DFT (r2SCAN) gives HfRhPt (Imm2) (on the lattice of TaRhPt) an average DOS within approximately ±0.2 eV of the Fermi level of 0.678 states/eV per atom, a ⟨vF⟩ of 3.946 10⁵ m/s, a polarization-averaged intraband plasma energy of 4.918 eV and an orientation-averaged ρλ product of 11.09 10⁻¹⁶ Ω m².
DFT (r2SCAN) gives BaLaGa2Ge2 (P-3m1) an average DOS within approximately ±0.2 eV of the Fermi level of 0.439 states/eV per atom, a polarization-averaged intraband plasma energy of 3.200 eV, a ħω_p,ab of 3.280 eV, a c-axis Drude plasma frequency of 3.034 eV, an orientation-averaged ρλ product of 23.02 10⁻¹⁶ Ω m² and a basal-plane ρλ of 22.99 10⁻¹⁶ Ω m².
WC gives D022 VNi₃ an average DOS within approximately ±0.2 eV of the Fermi level of 0.667 states/eV per atom and a ⟨vF⟩ of 2.721 10⁵ m/s.
TASK gives SrPb₄ (I4/mmm) an average DOS within approximately ±0.2 eV of the Fermi level of 0.262 states/eV per atom.